{"compound": "C13H15N3O2", "space_group": "P-1", "method": "r2SCAN+rVV10", "bulk modulus [GPa]": 15}
{"compound": "MnRu5Ti4", "space_group": "P4/mmm", "method": "r2SCAN", "bulk modulus [GPa]": 216}
{"compound": "Ba2Sb6Sn3", "space_group": "Pnma", "method": "r2SCAN+rVV10", "bulk modulus [GPa]": 34}
{"compound": "EuCu5", "space_group": "P6/mmm", "method": "r2SCAN", "bulk modulus [GPa]": 102}
{"compound": "Co5Ti6", "space_group": "Cmmm", "method": "r2SCAN", "bulk modulus [GPa]": 141}
{"compound": "ordered LaIn0.5Ga1.5", "space_group": "Fmmm", "method": "r2SCAN", "bulk modulus [GPa]": 68}
{"compound": "AgIn4Ni", "space_group": "P4/mmm", "method": "r2SCAN", "bulk modulus [GPa]": 73}
{"compound": "BiSrY", "space_group": "I4/mmm", "method": "r2SCAN+rVV10", "bulk modulus [GPa]": 39}
{"compound": "Ce2O7Zr2 pyrochlore", "method": "r2SCAN+U", "bulk modulus [GPa]": 170}
{"compound": "double perovskite La2NiO6Ru", "method": "r2SCAN+U", "bulk modulus [GPa]": 167}
{"compound": "Ca2AgAl2", "space_group": "C2/m", "method": "r2SCAN", "bulk modulus [GPa]": 48}
{"compound": "Mg3ScY2", "space_group": "P4/mmm", "method": "r2SCAN", "bulk modulus [GPa]": 47}
{"compound": "AuNiSr2", "space_group": "Amm2", "method": "r2SCAN", "bulk modulus [GPa]": 38}
{"compound": "ScPt2Si2", "space_group": "P4/nmm", "method": "r2SCAN", "bulk modulus [GPa]": 176}
{"compound": "CaPdSr3", "space_group": "C2/m", "method": "r2SCAN", "bulk modulus [GPa]": 18}
{"compound": "CaZn13", "space_group": "Fm-3c", "method": "r2SCAN", "bulk modulus [GPa]": 87}
{"compound": "Ca2GeNi4Si3", "space_group": "P-4m2", "method": "r2SCAN", "bulk modulus [GPa]": 117}
{"compound": "CrGaMo2", "space_group": "Ama2", "method": "r2SCAN", "bulk modulus [GPa]": 189}
{"compound": "C6H9F6NdO9", "space_group": "P-1", "method": "r2SCAN+rVV10", "bulk modulus [GPa]": 22}
{"compound": "Au3MgSr2Zn4", "space_group": "P-4m2", "method": "r2SCAN", "bulk modulus [GPa]": 64}
{"compound": "B6Nb2Y", "space_group": "P6/mmm", "method": "r2SCAN", "bulk modulus [GPa]": 246}
{"compound": "AlC2GeV4", "space_group": "P-6m2", "method": "r2SCAN", "bulk modulus [GPa]": 193}
{"compound": "BRh3Sm", "space_group": "Pm-3m", "method": "r2SCAN", "bulk modulus [GPa]": 190}
{"compound": "AgO8Pd6Y", "space_group": "Pm-3", "method": "r2SCAN", "bulk modulus [GPa]": 188}